Formula & Space group & System & Theory & Remark & Result \\
\hline
GaNi$_{8}$Pt$_{2}$ & C2/m & (110) surface plane, 6.9 Å film & HISS & doubtful & work function 4.37 eV \\
AlGa$_{5}$P$_{2}$As$_{4}$ & P3m1 & neutral P vacancy (site 1 of 2), 36-atom cell & WC & doubtful & net spin magnetisation per cell 0.071 Bohr magnetons; maximum atom-resolved spin moment 0.006 Bohr magnetons \\